First-principles data

Crystal & Case & Theory & r$_{min}$(Sn–As), charge state q = +1 [Å] & Displacement of Sn from the lattice site in charge state +1 [Å] & r$_{min}$(Sn–As), charge state q = 0 [Å] & Displacement of Sn from the lattice site in charge state 0 [Å] \\
\hline
luzonite-type AlGa$_{3}$As$_{4}$ & gallium-site tin (Sn$_\text{Ga}$), atomically ordered alloy & DD-RSH-CAM & 2.58 & 0.00 & 2.61 & 0.02 \\